Simulation summary

P42/mnm phase of SnO₂ in which chlorine substitutes for 1.56% of the oxygen atoms (8.6×10²⁰ dopants per cm³), periodic array of neutral dopants, at the undoped r2SCAN lattice, site symmetry mm2, no spin-orbit coupling by r²SCAN (remark: the same calculation in HSE06 missed its lab check; another form is close in energy, and other methods may prefer it) -> rise of the absorption edge (undoped host with as many electrons in rigid bands) 1.279 eV, optical effective mass (undoped host with as many electrons in rigid bands) 0.377 m_e, unscreened plasma energy (undoped host with as many electrons in rigid bands) 1.78 eV
ZnO:Ge (P63mc, [Ge] = 1.2×10²¹ cm⁻³, 2.78% of Zn sites), periodic array of neutral dopants, at the undoped r2SCAN lattice, no spin-orbit coupling by LAK on r2SCAN geometries (remark: the same calculation in HSE06 missed its lab check) -> rise of the absorption edge (undoped host with as many electrons in rigid bands) 1.856 eV, optical effective mass (undoped host with as many electrons in rigid bands) 0.561 m_e, unscreened plasma energy (undoped host with as many electrons in rigid bands) 2.40 eV
InGaZnO4 (R3m) with Ta on 25% of the Ga sites (3.1×10²¹ cm⁻³), crystal with Ga and Zn in separate layers, periodic array of neutral dopants, at the undoped r2SCAN lattice, no spin-orbit coupling by LAK on r2SCAN geometries (remark: the same calculation in HSE06 missed its lab check; dopant states pin the Fermi level, so the carrier count is an estimate) -> rise of the absorption edge (undoped host with as many electrons in rigid bands) 2.207 eV, optical effective mass (undoped host with as many electrons in rigid bands) 0.673 m_e, unscreened plasma energy (undoped host with as many electrons in rigid bands) 2.86 eV
β-Ga₂O₃ (space group C2/m) doped with 9.5×10²⁰ cm⁻³ Ge substituting for 2.5% of the Ga, periodic array of neutral dopants, site beside 4 O, at the undoped r2SCAN lattice, site symmetry m, no spin-orbit coupling by r²SCAN (remark: the same calculation in HSE06 missed its lab check; another form is close in energy, and other methods may prefer it) -> rise of the absorption edge (undoped host with as many electrons in rigid bands) 1.048 eV, optical effective mass (undoped host with as many electrons in rigid bands) 0.426 m_e, unscreened plasma energy (undoped host with as many electrons in rigid bands) 1.76 eV
crystalline InGaZnO₄ (R3m) containing 7.7×10²⁰ cm⁻³ of substitutional Nb on 6.25% of the Zn positions, crystal with Ga and Zn in separate layers, periodic array of neutral dopants, at the undoped r2SCAN lattice, no spin-orbit coupling by LAK on r2SCAN geometries (remark: the same calculation in HSE06 missed its lab check; dopant states pin the Fermi level, so the carrier count is an estimate) -> rise of the absorption edge (undoped host with as many electrons in rigid bands) 1.167 eV, optical effective mass (undoped host with as many electrons in rigid bands) 0.426 m_e, unscreened plasma energy (undoped host with as many electrons in rigid bands) 1.86 eV
Ta-doped β-Ga₂O₃ (C2/m, 8.33% of Ga sites substituted, 3.2×10²¹ cm⁻³), periodic array of neutral dopants, site beside 6 O, at the undoped r2SCAN lattice, no spin-orbit coupling by TASK on r2SCAN geometries (remark: the same calculation in HSE06 missed its lab check; dopant states pin the Fermi level, so the carrier count is an estimate) -> rise of the absorption edge (undoped host with as many electrons in rigid bands) 1.148 eV, optical effective mass (undoped host with as many electrons in rigid bands) 0.467 m_e, unscreened plasma energy (undoped host with as many electrons in rigid bands) 1.94 eV
P-doped Ge (Fd-3m, 6.8×10²⁰ cm⁻³, 1.56 at.% substitutional P), periodic array of neutral dopants, at the undoped r2SCAN lattice, no spin-orbit coupling, conduction band edge taken at L by LAK on r2SCAN geometries (remark: the same calculation in HSE06 missed its lab check; the sampled k-points may miss some valleys) -> rise of the absorption edge (undoped host with as many electrons in jellium) 0.363 eV, optical effective mass (undoped host with as many electrons in jellium) 0.180 m_e, unscreened plasma energy (undoped host with as many electrons in jellium) 2.29 eV
InP:Te (F-43m, N_Te = 6.1×10²⁰ cm⁻³, 3.12% of P sites), periodic array of neutral dopants, at the undoped r2SCAN+rVV10 lattice, no spin-orbit coupling by LAK on r2SCAN geometries (remark: the same calculation in HSE06 missed its lab check) -> rise of the absorption edge (undoped host with as many electrons in rigid bands) 0.891 eV, optical effective mass (undoped host with as many electrons in rigid bands) 0.293 m_e, unscreened plasma energy (undoped host with as many electrons in rigid bands) 1.70 eV
P42/mnm phase of SnO₂ in which antimony substitutes for 3.12% of the tin atoms (8.6×10²⁰ dopants per cm³), periodic array of neutral dopants, at the undoped r2SCAN lattice, no spin-orbit coupling by TASK on r2SCAN geometries (remark: the same calculation in HSE06 missed its lab check) -> rise of the absorption edge (undoped host with as many electrons in rigid bands) 1.202 eV, optical effective mass (undoped host with as many electrons in rigid bands) 0.388 m_e, unscreened plasma energy (undoped host with as many electrons in rigid bands) 1.75 eV
InAs (F-43m) with Si on 3.7% of the As sites (6.6×10²⁰ cm⁻³), periodic array of neutral dopants, at the undoped r2SCAN+rVV10 lattice, no spin-orbit coupling by r²SCAN (remark: the same calculation in HSE06 missed its lab check) -> rise of the absorption edge 0.418 eV, optical effective mass of the holes 0.478 m_e, unscreened plasma energy 1.38 eV
GaN in the P63mc structure containing 9.2×10²⁰ tin impurities per cubic centimeter on 2.08% of the gallium lattice positions, periodic array of neutral dopants, at the undoped r2SCAN lattice, no spin-orbit coupling by TASK on r2SCAN geometries (remark: the same calculation in HSE06 missed its lab check) -> rise of the absorption edge (undoped host with as many electrons in rigid bands) 1.313 eV, optical effective mass (undoped host with as many electrons in rigid bands) 0.406 m_e, unscreened plasma energy (undoped host with as many electrons in rigid bands) 1.76 eV
GaN in the P63mc structure containing 6.1×10²⁰ silicon impurities per cubic centimeter on 1.39% of the gallium lattice positions, periodic array of neutral dopants, at the undoped r2SCAN lattice, no spin-orbit coupling by r²SCAN (remark: the same calculation in HSE06 missed its lab check) -> rise of the absorption edge (undoped host with as many electrons in rigid bands) 1.088 eV, optical effective mass (undoped host with as many electrons in rigid bands) 0.370 m_e, unscreened plasma energy (undoped host with as many electrons in rigid bands) 1.51 eV